Simulation summary

LDA on r2SCAN+rVV10 geometries predicts that a free-standing (101) film of 6 cation layers cut from tetragonal (P42/nmc) ZrO2 (indexed on a 3.6 × 3.6 × 5.2 Å cell, bare, doped with 1 Nb for Zr and 1 N for O per 45 Å² cell, dopants in the second cation layer) (remark: the same calculation in r2SCAN+rVV10 missed its lab check) has a segregation energy from the film's middle (negative if favorable) of -0.151 eV per Nb.